1. monoclinic CoBaLiF<sub>6</sub> (space group No. 14): DFT-HSE06 largest sphere-integrated Co moment magnitude 3.16 μB, largest sphere-integrated F moment magnitude 0.14 μB
2. tetragonal NbCs<sub>2</sub>Cl<sub>5</sub>F (space group No. 107): DFT-HSE06 largest sphere-integrated Nb moment magnitude 0.42 μB